| Crystal | Symmetry | Case | Theory | Remark | Result |
|---|---|---|---|---|---|
| Ge3Si3N8 | P31c | - | PET-OMAD-S (machine-learned potential) | - | E$_{form}$ -0.73 eV/atom |
| SrMgBr4 | R-3m | - | DFT (PBE) | without LO-TO splitting | highest optical phonon frequency at Γ 252 cm^-1 |
| ordered AuCl$_{0.5}$I$_{0.5}$ | P4mm | - | r2SCAN+D4 | - | volume 26.1 Å³/atom |
| Ge₃SSeTe | No. 156 | - | DFT (PBEsol) | - | bulk modulus K 49 GPa |
| Ti$_{5}$SiN$_{8}$ | I-4 | +1% uniaxial strain along [100] | DFT (PBE) | doubtful | hole effective mass (harmonic mean over directions) 1.470 m_e |
| Hf$_{3}$Nb$_{2}$Se$_{8}$Te$_{2}$ | P3m1 | - | DFT (LDA) | doubtful: it includes the strain energy of another functional's geometry | E$_{form}$ -0.99 eV/atom |
| ordered ZnS$_{0.4}$Se$_{0.2}$Te$_{0.4}$ | C222 | - | Stillinger-Weber (force field) | - | isotropic shear modulus μ (Hill approximation) 30.85 GPa; Hill-averaged Young's modulus 82.19 GPa; highest Γ-point phonon frequency of the simulation cell 431.7 cm^-1; energy per atom referenced to the Imm2 atomic arrangement 1.008 meV atom⁻¹ |
| ordered Zn$_{0.5}$Cd$_{0.5}$Sc$_{2}$Se$_{4}$ | C2 | on the lattice of ZnCdIn4Se8 | DFT (PBEsol) | - | mean NN distance 2.515 Å; avg. NN distance at the Sc site (4 neighbors) 2.556 Å |
| Ga3PAsSb | P3m1 | - | PET-OMat-S (machine-learned potential) | - | volume 24.8 Å³/atom |
| CsCl-type MgAu | - | - | DFT (PBEsol) | - | DOS within ~0.2 eV of E$_{F}$ 0.282 states/eV per atom; ⟨v$_{F}$⟩ 13.43 10⁵ m/s; isotropic shear modulus μ (Hill approximation) 32.77 GPa; Hill-averaged Young's modulus 88.01 GPa; c$_{11}$ 111.5 GPa; c$_{12}$ 84.26 GPa |
| ordered AlP$_{0.75}$As$_{0.25}$ | P-4m2 | - | LDA+SOC | - | electron effective mass m* 0.31 m_e |
| ReRu | Pm-3m | - | DFT (PBE) | - | volume 14.7 Å³/atom |